MgAl₂O₄ spinel, substitutional manganese impurity at the aluminum site (Mn_Al) / DD-RSH-CAM (remark: this charge state isn't settled) / distance from the Mn atom to its nearest neighbour, O (charge -1) 2.13 Å / displacement of the Mn atom from the lattice site (charge -1) 0.00 Å
Aurivillius-phase SrBi2Ta2O9 (Cmc21), Mn on Sr's site / HSE06 / distance from the Mn atom to its nearest neighbour, O (charge +5) 1.83 Å / displacement of the Mn atom from the lattice site (charge +5) 1.12 Å / distance from the Mn atom to its nearest neighbour, O (charge +3) 1.72 Å / displacement of the Mn atom from the lattice site (charge +3) 1.03 Å / distance from the Mn atom to its nearest neighbour, O (charge +2) 1.78 Å / displacement of the Mn atom from the lattice site (charge +2) 1.21 Å